compound & symmetry & system & observed & method & remark & result \\
\hline
tetragonal Rb$_{2}$HgO$_{2}$(001) on top of cubic NaBr(100) & - & - & - & r²SCAN+rVV10 & - & separation work 0.272 J/m2; d$_{min}$ (film–substrate) 3.29 Å; interface dipole potential step ΔV -1.66 eV \\
cubic Au(100) on top of orthorhombic KNbO$_{3}$(010), fit 3 & - & - & - & r²SCAN+rVV10 & this method failed a lab check: work of separation & separation work 0.614 J/m2 \\
BaGeS3 & P21/c & (11-2) surface & - & r²SCAN+rVV10 & - & γ$_{surf}$ 0.5 J/m2 \\
R-3m NaScO2(10-14) on Pna21 ZnCl2(010) & - & - & - & r²SCAN+rVV10 & - & separation work 0.700 J/m2; d$_{min}$ (film–substrate) 1.95 Å; interface dipole potential step ΔV -2.33 eV \\
W(110) on W-terminated tungsten carbide-structured WC(0001) & - & - & - & r²SCAN+rVV10 & - & ideal work of separation (W$_{sep}$) 6.63 J/m2; interfacial work of adhesion (bounded above by 2γ of the metal) 6.63 J/m2; equilibrium contact angle 46.0 degrees; equilibrium interfacial distance d$_{0}$ 2.34 Å \\
forsterite (Mg$_{2}$SiO$_{4}$) & Pnma & - & band gap 8.4 eV (forsterite, single crystal) & DFT-HSE06 & - & calculated bandgap energy 6.7 eV \\
cubic Pd(111) on top of trigonal SrSb$_{2}$O$_{6}$(10$\bar{1}$1) & - & - & - & r²SCAN+rVV10 & this method failed a lab check: work of separation & separation work 1.27 J/m2 \\
rhombohedral KNdTe$_{2}$(0001) on top of cubic CaF$_{2}$(111) & - & - & - & r²SCAN+rVV10 & - & separation work 0.170 J/m2; d$_{min}$ (film–substrate) 2.71 Å; interface dipole potential step ΔV -0.346 eV \\